DFT-r2SCAN run on Ba₃Ga₂Al₃ (P6₃/mmc, #194) finished: mean Ba Bader volume = 29.3 Å³, mean Ga Bader volume = 35.0 Å³, mean Al Bader volume = 22.5 Å³
DFT-r2SCAN run on La₂WC₃ (Cmce, #64) finished: mean La Bader volume = 21.4 Å³, mean W Bader volume = 13.7 Å³, mean C Bader volume = 17.8 Å³
DFT-r2SCAN run on Sr₂Rh₄GaSn₃ (P-4m2, #115) finished: mean Sr Bader volume = 18.6 Å³, mean Rh Bader volume = 23.5 Å³, mean Ga Bader volume = 17.3 Å³, mean Sn Bader volume = 22.0 Å³
r2SCAN+rVV10 run on Na₃PaPu₂Se₆ (C2/m, #12) finished: mean Na Bader volume = 9.6 Å³, mean Pa Bader volume = 21.6 Å³, mean Pu Bader volume = 22.2 Å³, mean Se Bader volume = 37.0 Å³
DFT-r2SCAN run on MnCuAuGa (F-43m, #216) finished: mean Mn Bader volume = 11.2 Å³, mean Cu Bader volume = 13.4 Å³, mean Au Bader volume = 21.0 Å³, mean Ga Bader volume = 13.5 Å³
r2SCAN+rVV10 run on BaHI (P4/nmm) finished: mean Ba Bader volume = 27.1 Å³, mean H Bader volume = 12.4 Å³, mean I Bader volume = 45.9 Å³
r2SCAN+U+rVV10 run on RbCo2RhCl8 (R-3) finished: mean Rb Bader volume = 28.5 Å³, mean Co Bader volume = 12.7 Å³, mean Rh Bader volume = 13.2 Å³, mean Cl Bader volume = 27.2 Å³
r2SCAN+rVV10 run on C18H18OSi (P21) finished: mean H Bader volume = 7.0 Å³, mean Si Bader volume = 4.9 Å³, mean C Bader volume = 11.4 Å³, mean O Bader volume = 14.0 Å³
DFT-r2SCAN run on LaPdPO (P4/nmm) finished: mean La Bader volume = 19.6 Å³, mean Pd Bader volume = 17.7 Å³, mean P Bader volume = 20.9 Å³, mean O Bader volume = 13.6 Å³
DFT-r2SCAN run on HfZr₅Ga₃ (P6₃/mcm, #193) finished: mean Hf Bader volume = 19.3 Å³, mean Zr Bader volume = 17.7 Å³, mean Ga Bader volume = 23.6 Å³
DFT-r2SCAN run on Ba₅Pt₂Au₂ (Cmce, #64) finished: mean Ba Bader volume = 28.9 Å³, mean Pt Bader volume = 36.5 Å³, mean Au Bader volume = 42.9 Å³
r2SCAN+rVV10 run on Sr8Bi2Sb3 (Cmmm) finished: mean Sr Bader volume = 24.1 Å³, mean Bi Bader volume = 73.8 Å³, mean Sb Bader volume = 57.8 Å³
DFT-r2SCAN run on Ta₅Nb₅Si₆ (Cm, #8) finished: mean Ta Bader volume = 15.3 Å³, mean Nb Bader volume = 14.8 Å³, mean Si Bader volume = 17.3 Å³
DFT-r2SCAN run on AgAsSe₂ (P4mm, #99) finished: mean Ag Bader volume = 20.1 Å³, mean As Bader volume = 19.8 Å³, mean Se Bader volume = 25.3 Å³
DFT-r2SCAN run on Sc6InBi (P4/mmm) finished: mean Sc Bader volume = 17.7 Å³, mean In Bader volume = 40.4 Å³, mean Bi Bader volume = 42.1 Å³
DFT-r2SCAN run on ZrNiAl₂ (R-3m, #166) finished: mean Zr Bader volume = 16.0 Å³, mean Ni Bader volume = 22.0 Å³, mean Al Bader volume = 12.1 Å³